Calculated properties

1. one Ir atom on suspended single-layer 1T-PtS2 with a closest-spaced pair of V_S, one per face, at its final position after adsorption: r2SCAN+rVV10 Bader charge of Ir 0.12 e, Hirshfeld moment of Ir 0.85 μB, net spin moment 1 μB, shortest Ir-Pt distance 2.48 Å
2. free-standing (111) slab of polar orthorhombic (Pca21) Hf0.5Zr0.5O2 with 6 cation layers, polar c axis, alternating Hf and Zr planes, 1×2 supercell, 2 OH⁻ adsorbed on the positive surface and 2 H⁺ on the negative surface per 91 Å² cell: r2SCAN+rVV10 (remark: not checked against measurements) mean bond length in cation layer 1 (counted from the polarization's positive face) 2.141 Å, mean bond length in cation layer 2 (counted from the polarization's positive face) 2.139 Å, mean bond length in cation layer 3 (counted from the polarization's positive face) 2.140 Å, mean bond length in cation layer 4 (counted from the polarization's positive face) 2.139 Å, mean bond length in cation layer 5 (counted from the polarization's positive face) 2.139 Å, mean bond length in cation layer 6 (counted from the polarization's positive face) 2.119 Å
3. bare TiN(100), surface Ti atom (bonded to 5 N, and to Cl of the adsorbate; 0.1 Å above the adsorbate-free surface's top heavy atom) beside reacted ClF3 (split into Cl (on Ti) and 3 × F (on Ti)), coverage 0.86 per nm²: PBEsol ΔSCF on r2SCAN+rVV10 geometries (remark: its lab check passed, but had no case like this; other products may be lower) core-level Ti 2p3/2 binding-energy shift (relative to the substrate's own line) 0.56 eV
4. aqueous reaction CH3C(O)OOH + H16Si10 (SMILES [SiH2]1[SiH]2[SiH2][SiH]3[SiH2][SiH]1[SiH2][SiH]([SiH2]2)[SiH2]3) → CH3COOH + H16OSi10 (SMILES O1[SiH2][SiH]2[SiH2][SiH]3[SiH2][SiH]1[SiH2][SiH]([SiH2]2)[SiH2]3), 1 mol dm⁻³ in pure water, undissociated forms, no explicit solvent: ωB97M-V/SMD//B3LYP-D4 (remark: checked against only a few measurements) Gibbs energy of reaction at 25 °C -466.8 kJ/mol, electronic energy of reaction -472.1 kJ/mol